Computed values

crystal  space group  functional  density [g/cc]  energy relative to the most stable decomposition products [meV atom⁻¹]  cohesive energy (E_coh) [eV/atom]  DOS at the Fermi level [per eV per atom]
TaCaB4  P6/mmm, #191  r2SCAN meta-GGA  7.06  -9  6.40  0.30
Au2Yb  Imma, #74  r2SCAN+rVV10  14.77  14  4.09  0.55